Calculated properties

MgV2O4 (I41/amd), W_V center, 1 in 8 / DFT-LDA / density of states within about 0.4 eV of the Fermi level: 0.599 states/eV per atom / spin polarisation near the Fermi level: 1.86 % / net spin moment of the cell: 2.425 μB / largest spin moment on one atom: 1.742 μB
Mg3MnSn2Br18 (P-1) / hybrid DFT (HSE06) / calculated band gap: 0.92 eV
MgSc3In2, slab model of the (10-10) surface, about 9 Å thick ({211} on the underlying cubic axes), with Al for the outermost In / DFT (r2SCAN) / work function: 3.59 eV
CuInTe2 (I-42d), Ag substituting for Cu, 1 in 8 / PET-MAD-S 1.6+D3(BJ) (machine-learned potential) / substitution energy: 0.05 eV
MgHfAs2 (R-3m), (11-20) surface, 7.6 Å film / DFT (r2SCAN) / mean distance to the nearest neighbour: 2.615 Å / distance between the film's outermost nuclei: 6.236 Å / shortest distance between two atoms: 2.558 Å
InGaAl2O6 (C2/c), (001) surface, 10.4 Å film / rev-vdW-DF2 (remark: doubtful: it includes the strain energy of another functional's geometry) / surface energy: 1.12 J/m2
Pd6CuIn5 (C2/m), V_In^{0} center (site 2 of 3), 24-atom cell / DFT (r2SCAN) / mean outward shift of the defect site's first shell of neighbours: -0.018 Å / largest shift of a host atom: 0.155 Å
BeAg2SiSe4 (I-4) / DFT (PBEsol) / volume: 21.8 Å³/atom
Ca2VMnO7 (Cm), Ca_i^{0} center, 33-atom cell, from the pure elements / optB88-vdW (remark: doubtful: it includes the strain energy of another functional's geometry) / defect formation energy: -3.74 eV
TiOsRuSi (F-43m) / PET-MAD-S 1.6 (machine-learned potential) / bulk modulus: 233 GPa
Ti3VCN3 (R3m) / PBEsol+DMFT / calculated band gap: 0.00 eV
Ti2V2Mn (I4/mmm), (110) surface, 8.5 Å film / hybrid DFT (HSE06) (remark: doubtful: it includes the strain energy of another functional's geometry) / surface energy: 2.76 J/m2
CsMg4As3 (P4/mmm), V_As^{0} center (8-fold site), 32-atom cell / vdW-DF-cx (remark: doubtful) / net spin moment of the cell: 0.000 μB / largest spin moment on one atom: 0.000 μB
PbSnSeTe (Pmm2) / SG4 / energy of formation: -0.39 eV/atom
GeTe2 (C2/c), (001) surface, 17.2 Å film / hybrid DFT (HSE06) (remark: doubtful: this k-mesh is coarse for a metal) / electron affinity: 4.74 eV
Y3RuO6 (R-3), V_Ru^{0} center (site 2 of 2), 40-atom cell, from the pure elements / MACE-MPA-0 (machine-learned potential) (remark: doubtful: it relaxed to a cell whose proportions differ from the given one's by over 8%) / defect formation energy: -0.35 eV